corundum-type In2O3 in R-3c, +3% shear strain between [1-100] and [0001] by PBEsol => electron effective mass m* 0.15 mₑ; vs experiment: unstrained In2O3 (Ia-3): electron mass = 0.3 m_e (density-of-states)
Sn₂YKO₆ in Amm2, No. 38, P = 2.5 GPa by r2SCAN => electron effective mass m* 0.26 mₑ
Cu₃TeS₃Cl in R3m, No. 160, -0.8% (10-10) biaxial strain by PW91 => electron effective mass m* 0.36 mₑ
ScAlAs2 in P3m1 by WC => electron effective mass m* 0.72 mₑ
cubic calcium titanate in Pm-3m, No. 221 by r2SCAN => electron effective mass m* 0.59 mₑ
Mo₄S₅Se₃ in P3m1, No. 156 by LDA => electron effective mass m* 0.66 mₑ
InScYN₃ in P3m1, No. 156 by TPSS => electron effective mass m* 0.46 mₑ
MoW₃Te₈ in P-6m2, No. 187, uniaxially strained by -1.2% along [11-20] by rev-vdW-DF2 (remark: doubtful) => electron effective mass m* 0.46 mₑ
Sn₂PbBaO₆ in P4/mmm, No. 123 by r2SCAN => electron effective mass m* 0.24 mₑ
BiAl₃As₂O₁₂ in C2, No. 5 by PBEsol => electron effective mass m* 1.89 mₑ
MgGaScO₄ in R3m, No. 160, +4.5% (10-10) biaxial strain by r²SCAN+rVV10 => electron effective mass m* 0.40 mₑ
SiGe in P3m1, No. 156, under +0.75% shear between [1-100] and [0001] by LDA (remark: doubtful: the gap is so narrow that the bands may be inverted) => electron effective mass m* 0.23 mₑ